* AbA CaC AbA polytype of 3-layer H-MoTe2, sites lettered from the bottom, anions in capitals, doped by two symmetric gates, carriers at 300 K, atoms held fixed, steps are vacuum above minus below, each extrapolated to the plane midway between the outermost atoms: r2SCAN+rVV10 (remark: this method missed its lab check) Δφ (3×10¹³ electrons/cm²) 0.0 mV
* parallel-stacked bilayer MoSe2 in AbA BcB registry, sites lettered from the bottom, anions in capitals, doped by two symmetric gates, carriers at 300 K, atoms held fixed, steps are vacuum above minus below, each extrapolated to the plane midway between the outermost atoms: rev-vdW-DF2 with spin-orbit coupling (remark: the same calculation in r2SCAN+rVV10 missed its lab check) Δφ (3×10¹³ electrons/cm²) -26.5 mV
* a 4-layer stack of InSe in AbbA BccB AbbA BccB stacking, sites lettered from the bottom, anions in capitals, doped by two symmetric gates, carriers at 300 K, atoms held fixed, steps are vacuum above minus below, each extrapolated to the plane midway between the outermost atoms: DFT-LDA (remark: the same calculation in r2SCAN+rVV10 missed its lab check) Δφ (3×10¹³ electrons/cm²) -16.0 mV
* parallel-stacked 3-layer WSe2 with an AbA BcB AbA sequence, sites lettered from the bottom, anions in capitals, doped by two symmetric gates, carriers at 300 K, atoms held fixed, steps are vacuum above minus below, each extrapolated to the plane midway between the outermost atoms: rev-vdW-DF2 (remark: the same calculation in r2SCAN+rVV10 missed its lab check) Δφ (3×10¹³ electrons/cm²) 0.0 mV